Computed values

MgInN [P-3m1]
functional: DFT (r2SCAN)
volume: 16.8 Å^3/atom

Y2PtSe5 [Pbam]
functional: r2SCAN+rVV10
volume: 22.1 Å^3/atom

Sr3LaScN4 [P21/c]
functional: DFT (r2SCAN)
volume: 19.3 Å^3/atom

Zn2PN3 [P63mc]
functional: DFT (r2SCAN)
volume: 10.5 Å^3/atom

Nb7Ge3 [Pnma]
functional: DFT (r2SCAN)
volume: 17.3 Å^3/atom

TaMoSe4 [Pmmn]
functional: r2SCAN+rVV10
volume: 21.5 Å^3/atom

Si2Se3 [P-1]
functional: r2SCAN+rVV10
volume: 28.9 Å^3/atom

HfGe3 [Imma]
functional: DFT (r2SCAN)
volume: 19.0 Å^3/atom

BaU2O6 [Fm-3m]
functional: r2SCAN+U
volume: 17.6 Å^3/atom

Cu2SnTaTe5 [P1]
functional: r2SCAN+rVV10
volume: 27.8 Å^3/atom

Sm2Mn2Co15 [R-3m]
functional: DFT (r2SCAN)
volume: 13.1 Å^3/atom

AuRuF7 [P212121]
functional: r2SCAN+rVV10
volume: 14.3 Å^3/atom